Calculated properties

According to LDA, the (010) surface of ScInS3 (space group Cm) (5.7 Å film) has an EA of 4.88 eV.

At the LDA level, a (110)-oriented surface of orthorhombic tridymite (silicon(IV) oxide) (space group C222$_1$) (film 4.4 angstroms in thickness) shows an EA of 3.17 eV. When SiO2 (amorphous) is measured, the electron affinity is 0.9 eV (300 K, approximate).

According to PBEsol+D3(BJ), a (10-11)-oriented SnGe$_2$ surface (space group P-3m1) (film thickness: 10.3 Å, termination: H) has an EA of 4.31 eV.

According to PBE+D3(BJ), a sheet of SnSeS (remark: doubtful) has an EA of 5.03 eV.

According to r²SCAN, a (11-20)-oriented ScGaO$_3$ surface (space group R3c) (film 7.7 angstroms in thickness) has an EA of 3.55 eV.

At the LDA level, substitutional germanium in a sheet of elemental phosphorus (substituted fraction x = 1/32) shows an EA of 5.53 eV.

At the HSE06@PBE level, a (010)-oriented ordered Cd$_{0.5}$Zn$_{0.5}$Te surface (space group Cm) (film 11.1 angstroms in thickness) shows an EA of 3.50 eV.

According to PBEsol, a (010)-oriented ordered Mg$_{0.75}$Cd$_{0.25}$O surface (space group C2/m) (film 4.6 angstroms in thickness) has an EA of 3.91 eV.

According to PBEsol, a (110)-oriented tetragonal silicon(IV) sulfide surface (space group I-42d) (film 9.5 angstroms in thickness) has an EA of 4.01 eV.

At the RPBE level, a (110)-oriented Cd$_2$ZnTe$_3$ surface (space group Cmc2$_1$) (film 8.8 angstroms in thickness) shows an EA of 3.36 eV.

According to PBEsol+D3(BJ), the (001) surface of SnSe2 (space group Fd-3m) (11.1 Å film) has an EA of 5.29 eV. Experimentally, SnSe2 (P-3m1) has an electron affinity of 5.18 eV (n-type).

According to PBEsol, a (001)-oriented indium monoiodide surface (space group Cmcm) (film 9.4 angstroms in thickness) has an EA of 3.58 eV.